First-principles data

monoclinic Hf6Y5La2N15 (Cm) was studied in TASK, where its calculated band gap equals 0.94 eV.
trigonal MnHAsO3 (P-31m) was studied in r²SCAN+U+rVV10, where its B0 equals 27 GPa.